1. ordered SnSe$_{0.75}$Te$_{0.25}$ (space group Cmmm), -1.2% (010) biaxial strain: DFT-r2SCAN energy relative to the unstrained cell 3.745 meV/atom, mean in-plane stress, positive in tension -1.786 GPa
2. W$_{3}$CrB$_{4}$ (space group Imm2), uniaxial ε_[100] = +1.5%, ε$_{⊥}$ = 0: MACE-MPA-0 (machine-learned potential) energy relative to the unstrained cell 3.917 meV/atom, uniaxial stress, positive in tension 8.256 GPa
3. ZnSnP$_{14}$ (space group Pnma), under uniaxial strain of -1.5% in the [010] direction: DFT-r2SCAN energy relative to the unstrained cell 2.819 meV/atom, uniaxial stress, positive in tension -2.835 GPa
4. TaP (space group I41md), +2% uniaxial strain along [001]: DFT (LDA) energy relative to the unstrained cell 4.203 meV/atom, uniaxial stress, positive in tension 4.298 GPa